Simulation summary

Ir(111), with a quarter layer of O in fcc hollows (2×2), surface Ir atom (bonded to 9 Ir, and to Ta of the adsorbate; 1.2 Å below the adsorbate-free surface's top heavy atom) beside reacted TaCl5 (split into Cl4Ta (on Ir and O) and Cl (on Ir)), coverage 0.98 per nm² by r²SCAN ΔSCF on r²SCAN+rVV10 geometries (remark: its lab check passed, but had no case like this; other products may be lower) -> Ir 4f7/2 core-level binding energy relative to E_F (calibrated against one experimental peak) 60.49 eV, Ir 4f7/2 BE shift from the substrate signal -0.32 eV, Ir 4f7/2 core-level shift excluding final-state screening, relative to the same line of the substrate -0.44 eV, relaxation contribution to the Ir 4f7/2 chemical shift with respect to the substrate peak 0.12 eV
Ti5Si3 in P63/mcm, Co migration by the interstitial mechanism by r2SCAN -> transition-state cobalt magnetic moment 0.56 Bohr magnetons, relaxation volume at the saddle point 10.2 Å3, closest Co-Ti contact in the saddle-point configuration 2.23 Å, closest Co-Si contact in the saddle-point configuration 2.64 Å
clean Ru(0001) surface, reaction HfCp(OMe)3 → C8H13HfO3* + H* (by C-H scission; HfCp(OMe)3 = (cyclopentadienyl)trimethoxohafnium) at a full inhibitor layer of (dimethylamino)trimethylsilane (bound by SiMe3(NMe2) → SiC5H14N* + ½ H2; 1.9 per nm²), less one molecule per cell,, slab cell with a surface area of 1.57 nm² by optB88-vdW//r²SCAN+rVV10 (remark: not checked against measurements; an unconfirmed saddle) -> apparent activation energy relative to the separated reactants -1.46 eV, ΔE‡ (from the adsorbed state) 0.61 eV, ΔE_TS, inhibited minus uninhibited surface, each at its best site 0.35 eV
amorphous-phase InGaZnO₄, Zn atom (bonded to 5 O at 2.05 to 2.22 Å), pristine, quenched model 6 by HSE06 on r²SCAN geometries (remark: such values missed their lab check; a learned potential made the glass) -> nuclear quadrupole coupling constant C_Q of ⁶⁷Zn 15.7 MHz
SrTiO₃ crystallized in a perovskite lattice, I4cm phase in a (001) film epitaxially constrained to the LaNiO₃ lattice, pseudocubic setting with a ≤ b by PBEsol (remark: not checked against measurements; the cell is polar, so this may be a frozen ferroelectric's response; omits the quantum motion that keeps real SrTiO3 non-polar) -> ionic polarisation using formal charges 18.5 μC/cm²
Ga on Se's site in free-standing monolayer 2H-WSe2 by dielectric-dependent range-separated hybrid r²SCAN (remark: such values missed their lab check) -> (0/+) defect level above the top of the valence band 0.78 eV, (0/+) defect level below the bottom of the conduction band 1.80 eV, (+1/0) charge transition level relative to the vacuum level -4.99 eV, (-/0) defect level above the top of the valence band 1.39 eV, (-/0) defect level below the bottom of the conduction band 1.19 eV, (0/-1) charge transition level relative to the vacuum level -4.38 eV
monoclinic ZrO2 in P21/c, Ge on Zr's site, in its lowest form at each charge by HSE06 (remark: not checked against measurements) -> (2-/0) defect level above the top of the valence band 3.81 eV, pressure dependence of the (0/-2) level above E_V, d(E_T − E_V)/dP 39 meV/GPa, pressure coefficient of E_C − ε(0/-2) -43 meV/GPa
antiparallel bilayer of CdI2-type CaCl2 on InSe in AbbA BaC stacking, atomic planes listed from the bottom, A/B/C for anions, layers strained to share one in-plane unit cell by LDA (remark: not checked against measurements) -> interlayer spacing d (between the facing atomic planes) 2.890 Å, electrostatic potential difference (vacuum above minus vacuum below) 49.0 mV, interlayer shear phonon frequency with the layers treated as rigid 19.6 cm^-1, LB mode frequency (rigid-layer approximation) 34.9 cm^-1